When In3Ga2Al2As7 in R3m (on the lattice of In3Ga2Al2Sb7) is calculated with PET-OMAD-S+D3(BJ) (machine-learned potential) (remark: without LO-TO splitting), the top zone-centre optical mode is 299 cm^-1.
When BaP3 in C2/m (+1% biaxial strain in the (100) plane) is calculated with DFT (r2SCAN), the cell parameter a is 11.67 angstrom, the unit-cell parameter b is 7.771 angstrom, the lattice parameter c is 4.825 angstrom, the calculated density is 3.788 g cm⁻³, the mean nearest-neighbor separation is 2.451 angstrom and the smallest first-neighbour distance of phosphorus is 2.183 angstrom.
When PbP in C2/m is calculated with optB88-vdW, the V/N is 26.5 Å3/atom.
We ran DFT (r2SCAN) on AgMo3 in P2/m and found that its V/N is 16.0 Å3/atom.
When MgS in P42/mnm is calculated with DFT-PBEsol, the calculated energy gap is 3.28 eV.
We ran r²SCAN+SOC on C3Si4Ge7 in R3m (remark: doubtful: it includes the strain energy of another functional's geometry) and found that its formation energy from the elements is 0.46 eV per atom.
When W2NbHfC4 in Pmm2 is calculated with rev-vdW-DF2, the calculated energy gap is 0.00 eV.
We ran hybrid DFT (HSE06) on MoVSi2C4 in P3m1 and found that its formation energy from the elements is 0.06 eV per atom.
We ran Stillinger-Weber (force field) on CdZnSSe in R3m and found that its V/N is 23.8 Å3/atom.
We ran DFT (LDA) on Al3Ir2Sc in P6/mmm and found that its V/N is 15.7 Å3/atom.
When ZnMg2O3 in I4/mmm (+0.8% strain applied along the [001] axis) is calculated with HSEsol, the calculated Eg (direct) is 5.045 eV.
We ran hybrid DFT (HSE06) on MgGe4O9 in C2 and found that its lowest optical phonon frequency at Γ (imaginary shown as negative) is -107.1 cm^-1.
We ran MGGAC on RuCeBa2O6 in Fm-3m and found that its magnetic moment is 0.20 μB/atom.
When Zn2Si in Fm-3m ((001) in-plane biaxial strain of -1%) is calculated with DFT (LDA), the V/N is 15.7 Å3/atom.
When Ni2Co in I4/mmm ((001) in-plane biaxial strain of +0.5%) is calculated with SevenNet-0 (machine-learned potential), the V/N is 10.9 Å3/atom.
We ran hybrid DFT (HSE06) on ordered In0.6Al0.4P0.4As0.6 in R3m ((0001) in-plane biaxial strain of +1%) and found that its cell parameter a is 4.177 angstrom, its lattice parameter c is 50.56 angstrom, its calculated density is 4.468 g cm⁻³, its mean nearest-neighbor separation is 2.507 angstrom, its smallest first-neighbour distance of indium is 2.557 angstrom and its longest center-to-vertex distance in the In coordination polyhedron is 2.633 angstrom.